| crystal | space group | case | theory | remark | work function φ [eV] |
|---|---|---|---|---|---|
| CoSi2 (cobalt disilicide) | - | (132) surface plane, CaF₂ structure, non-reconstructed, cut off-axis from (111), complete Si–Co–Si sandwich atop each terrace, step-edge termination of minimum PBEsol energy midway between the Si-rich and Co-rich limits, fewest neighbors on Si (5), 1 more Si per edge repeat than bulk and terraces account for | LDA on rescaled PBEsol geometries | not checked against measurements | 5.08 |
| IrAl(100) surface | Pm-3m | outer planes as cut: Ir/Al/Ir/Al at depths of 0.0/1.5/3.0/4.5 Å | rev-vdW-DF2 | not checked against measurements | 5.15 |